First-principles data

formula & space group & case & method & remark & lowest plasmon resonance energy (max-conductivity or avg. polarization) [eV] \\
\hline
TiTaS$_4$ & P2/m, monoclinic & - & r2SCAN, for the best-conducting or the mean polarisation & above a zero of ε1 at 0.96 eV that is too damped to count & 8.01 \\
SrZn2Al2 & I4/mmm & - & r2SCAN+rVV10, for the best-conducting or the mean polarisation & - & 12.72 \\
PdAs & Fm$\bar{3}$m, cubic & wavelength: 532, thickness: 10 & PBEsol, for the best-conducting or the mean polarisation & above a zero of ε1 at 3.62 eV that is too damped to count & 17.79 \\
CaNb$_2$B$_6$ & P6/mmm, hexagonal & - & r2SCAN, for the best-conducting or the mean polarisation & - & 20.77 \\